Computed values

r2SCAN meta-GGA run on C3 Hf1 Ti2 (Immm), isolated Cu impurity finished: E_sol(Cu) = 2.44 eV, enthalpy of dissolution per Cu atom at saturation = 2.44 eV, V(cell with one Cu solute) − V(pristine cell) = 9.4 Å³, excess of the dissolution enthalpy at saturation over its element-referenced value = 0.00 eV
r2SCAN meta-GGA run on rock-salt ZrN, isolated Cu impurity finished: E_sol(Cu) = 1.37 eV, enthalpy of dissolution per Cu atom at saturation = 1.37 eV, V(cell with one Cu solute) − V(pristine cell) = -2.0 Å³, excess of the dissolution enthalpy at saturation over its element-referenced value = 0.00 eV